Sr₂MoH₂ in Fmmm, #69 by HISS (remark: doubtful) → atomic volume 25.0 Å^3/atom
In₃Sn in Pmmn, #59 by DFT-PBEsol → formation energy from the elements 0.01 eV per atom
TiPd₃Zn₂ in P4/mmm, #123 by DFT (LDA) → net magnetic moment μ 0.00 μB/atom
MgZnK₂F₆ in Fm3̄m, #225 by hybrid DFT (HSE06) → atomic volume 13.2 Å^3/atom
Al₅P₄As in Imm2, #44 by DFT-PBEsol → formation energy from the elements -0.54 eV per atom
TaNbWMo3 in Pm, on the lattice of TaNbWRu3 by DFT-PBEsol → λ_ep 0.286, electron mean free path λ (300 K) 16.88 nm
zinc-blende CdTe in F-43m, +1.5% uniaxial strain along [110] by DFT-PBEsol (remark: doubtful) → mean clamped-ion dielectric constant 9.096, mean phonon thermal conductivity κ_ph at a temperature of 300 K 6.499 W/mK, directionally averaged lattice thermal conductivity at 300 K without isotope scattering 6.647 W/mK, directionally averaged long-wavelength refractive index 3.016 [expt.: unstrained CdTe (F-43m): electronic permittivity = 7.3, thermal conductivity = 6.28 W/(m K) (lattice part), refractive index = 2.74 (single crystal, average index)]
MgCdZnS3 in P3m1, -1.2% biaxial strain in the (0001) plane by hybrid DFT (HSE06) → calculated band gap 2.70 eV
BaCa in P3̄m1, #164 by DFT (r2SCAN) → atomic volume 53.1 Å^3/atom
Lu2Rh2Sb in Immm by hybrid DFT (HSE06) (remark: doubtful: it includes the strain energy of another functional's geometry) → formation energy from the elements -1.09 eV per atom
GaAl5N5P in P3m1 by MACE-MPA-0 (machine-learned potential) → atomic volume 12.0 Å^3/atom
Ba₃MgO₄ in Pmmm, #47 by DFT-PBEsol (remark: without LO-TO splitting) → highest-frequency Γ mode without LO–TO splitting 457 cm-1
Cu₂ZnGeTe₄ in I4̄2m, #121, -1.5% uniaxial strain along [110] by MACE-MPA-0 (machine-learned potential) (remark: without LO-TO splitting) → highest-frequency Γ mode without LO–TO splitting 201 cm-1
B4P2AsSb in R3m by PBEsol+D3(BJ) → calculated band gap 0.35 eV
Cs3Br2Cl in Cmcm by DFT (r2SCAN) → formation energy from the elements -2.14 eV per atom
Tl₂SCl₄IBr in I4mm, #107 by hybrid DFT (HSE06) → theoretical density 4.809 g cm⁻³, mean nearest-neighbour distance 2.643 Å, lattice parameter a 7.247 Å, lattice parameter c 10.38 Å, mean Tl-site bond distance (CN = 12) 3.649 Å